Simulation summary

When ZnSr<sub>3</sub>Hg<sub>4</sub>O<sub>8</sub> in R-3m is calculated with HSE06, the theoretical band gap is 3.48 eV.
When the (11-20) surface of PtCaAs in P-6m2 (thickness t = 4.2 Å) is calculated with r²SCAN, the DOS within ~0.2 eV of E<sub>F</sub> is 0.479 states/eV per atom.
We ran PBEsol on the (10-10) surface of Cu<sub>4</sub>PtCo in P-3m1 (thickness t = 4.5 Å) and found that its electron work function is 4.89 eV.
When substitutional sodium on the barium site (Na<sub>Ba</sub>) (site 2 of 4) in CrBa<sub>5</sub>N<sub>5</sub> in C2/m (1 in every 20 substituted) is calculated with r2SCAN+rVV10, the total spin magnetic moment of the cell is 1 μB and the largest single-site spin moment (m<sub>max</sub>) is 0.042 μB.
We ran HISS on NaBa3BiO6 in R-3c and found that its theoretical widest DOS gap near the Fermi level E<sub>F</sub> is 4.577 eV and its theoretical energy separation between the highest filled and lowest empty states is 4.577 eV.
We ran mBEEF on Zn<sub>3</sub>MgS<sub>3</sub>Te in Pm (remark: doubtful: it includes the strain energy of another functional's geometry) and found that its formation energy per atom is -0.95 eV per atom.
We ran vdW-DF3-opt2 on substitutional beryllium on the aluminum site (Be<sub>Al</sub>) (site 1 of 2) in D022 Al<sub>3</sub>Ta (doped with 3.7% beryllium) and found that its DOS within ~0.4 eV of E<sub>F</sub> is 0.208 states/eV per atom.
We ran r²SCAN on TmH<sub>3</sub> in P6<sub>3</sub>/mmc and found that its net magnetic moment μ is 0.47 μ_B/atom.
We ran HSE06 on the (1 1 0) surface of NiY<sub>2</sub>F<sub>8</sub> in C2/m (thickness t = 5.5 Å) and found that its mean NN distance is 2.022 angstrom, its vertical distance between the film's topmost and bottommost nuclei is 5.479 angstrom and its shortest interatomic distance is 1.908 angstrom.
When Hf2Nb2C3 in C2/m is calculated with r2SCAN+SOC (remark: doubtful: it includes the strain energy of another functional's geometry), the formation energy per atom is -0.91 eV per atom.
We ran HSE06 on the (010) surface of Cs2BaI4 in C2/m (10.1 Å film) and found that its theoretical band gap is 4.51 eV.
We ran vdW-DF on the (10-10) surface of Ni<sub>2</sub>TiSi<sub>6</sub> in P-3m1 (thickness t = 6.4 Å) and found that its electron work function is 4.71 eV.
When a neutral copper interstitial defect (Cu<sub>i</sub>) in NbTaAg<sub>6</sub>S<sub>8</sub> in P-4m2 (32-atom cell, μ<sub>i</sub> = μ<sub>i</sub>(pure element)) is calculated with PBEsol, the formation energy is 1.18 eV.
When a 2D form of CrHfS<sub>2</sub>Te<sub>2</sub> in P2/m (2-layer) is calculated with HSE06, the theoretical band gap is 0.00 eV.
When the (0 0 1) surface of Nb in Cccm (thickness t = 7.2 Å) is calculated with r²SCAN, the surface energy is 2.11 J m⁻². In experiments on Nb (Im-3m), the mean surface energy is 2.1 J/m² (high temperature, near melting point).
We ran HSE06 on InZr<sub>2</sub>N in Cmcm and found that its theoretical band gap is 0.00 eV.
We ran r2SCAN+SOC on GaCoFeTi in F-43m (remark: doubtful: the gap is so narrow that the bands may be crossed or inverted) and found that its theoretical E<sub>g</sub> (direct) is 0.051 eV.
When the (0 1 0) surface of W<sub>2</sub>Ta<sub>3</sub>C<sub>5</sub> in Immm (thickness t = 4.4 Å) is calculated with PBEsol, the electron work function is 3.78 eV.
We ran HSE06 on substitutional tungsten on the germanium site (W<sub>Ge</sub>) in pyrochlore In<sub>2</sub>Ge<sub>2</sub>O<sub>7</sub> (1 in every 8 substituted) (remark: doubtful: it includes the strain energy of another functional's geometry) and found that its ΔE<sub>sub</sub> is 0.89 eV.
We ran r2SCAN+D3(BJ) on NbTi<sub>2</sub>Ge<sub>6</sub> in C222 and found that its formation energy per atom is -0.42 eV per atom.
When substitutional nickel on the cobalt site (Ni<sub>Co</sub>) (site 5 of 6) in Ag<sub>2</sub>Co<sub>3</sub> in P3m1 (doped with 5.56% nickel) is calculated with SOGGA, the DOS within ~0.4 eV of E<sub>F</sub> is 0.921 states/eV per atom, the spin polarization near the Fermi level is -62.55 %, the total spin magnetic moment of the cell is 29.23 μB and the largest single-site spin moment (m<sub>max</sub>) is 1.803 μB.
When FeHfGe in I4/mmm is calculated with LDA, the net magnetic moment μ is 0.45 μ_B/atom.
We ran HSE06 on a neutral Rh vacancy (site 1 of 3) in SrLa2Rh9 in R-3m (36-atom cell) and found that its DOS within ~0.4 eV of E<sub>F</sub> is 0.662 states/eV per atom.
We ran r²SCAN on a neutral zirconium vacancy defect (Vac<sub>Zr</sub>) in Zr<sub>2</sub>BTe in P6<sub>3</sub>/mmc (simulation box of 32 atoms) and found that its average outward relaxation of the first-neighbor shell around the defect is 0.114 angstrom and its maximum displacement of a host atom from its unrelaxed position is 0.114 angstrom.